SevenNet-0 (machine-learned potential) gives Nb5Pt4Cu (P4/mmm) (remark: doubtful: it relaxed to a cell whose proportions differ from the given one's by over 8%) a C11 of 172.1 GPa, a C12 of 189.7 GPa, a C13 of 184.0 GPa, a C33 of 290.0 GPa and a C44 of 77.56 GPa. HSE03 predicts that neutral Ag on the Pt site (next to 5 Ag and 7 Pt) in Pt7Ag5 (P2/m) (24-atom cell) has an electronic DOS in a window of about ±0.4 eV centered on the Fermi energy of 0.564 states/eV per atom. r²SCAN gives KLi2F3 (I4/mmm) (remark: doubtful) a directionally averaged hole effective mass (harmonic mean) of 2.124 m_e. r²SCAN predicts that AlNbCN (P3m1) has an electronic DOS in a window of about ±0.4 eV centered on the Fermi energy of 0.156 states/eV per atom. LDA gives a sheet of NbMo2Se6 (Cm) (1 layer) a work function φ of 5.7 eV. WC predicts that Zn incorporated on the Cu sublattice (9-fold site) in Sc3Cu4Sn2 (P31m) (1 in 12) (remark: doubtful: it includes the strain energy of another functional's geometry) has a ΔE_sub of -0.4 eV. CHGNet 0.3.0 (machine-learned potential) predicts that the (100) surface of V4Ru4Ir5 (I4/m) (14.5 Å film) has a surface energy of 1.9 J m⁻². HSE06+D3(BJ) predicts that N incorporated on the S sublattice in ZrSn2SSe5 (Cm) (16.7% N) (remark: doubtful: the k-mesh, or the interpolation on it, may be too coarse) has a calculated largest gap near E_F of 0.813 eV.